DFT results

- Pb2HfZrO6 [Fm-3m]: PBEsol enthalpy of formation -2.51 eV atom⁻¹
- ordered InSe0.5S0.5 [P-3m1]: revPBE+D3(BJ) enthalpy of formation -0.57 eV atom⁻¹
- NbVO4 [Pmn21]: PET-OMat-S (machine-learned potential) volume per atom 11.8 Å³/atom
- W4AlC3 [P63/mmc]: PBE volume per atom 12.2 Å³/atom
- Ta2SiGe [Pmmm]: PBE longest Ge–X distance (X = first-shell neighbor) 2.626 angstrom
- CrSeTe [P3m1]: optB88-vdW density of electronic states g(E) within roughly 0.2 eV on either side of the Fermi level 0.531 states/eV per atom, average electron speed at the Fermi level 4.347 10⁵ m/s, spin polarisation of the electronic states near the Fermi level 48.72 %, maximum local spin moment 2.896 μB
- ZrTi6N7 [C2/m]: PET-OMAD-S (machine-learned potential) B0 259 GPa
- NiAl [P213]: SCAN density of electronic states g(E) within roughly 0.2 eV on either side of the Fermi level 0.265 states/eV per atom